Calculated properties

surface reaction HBr* + O* → OH* + Br* on the Mo(321) surface
functional: RPBE//rev-vdW-DF2
remark: not checked against measurements
reaction energy E<sub>rxn</sub>, non-interacting separate adsorbates: -2.11 eV

*Ru(CH<sub>2</sub>CHCHCH) → *Ru + *CH<sub>2</sub>CHCHCH on Ru(10-15)
functional: optB88-vdW//rev-vdW-DF2
remark: this method puts whole depositions too far uphill
reaction energy E<sub>rxn</sub>, non-interacting separate adsorbates: 0.52 eV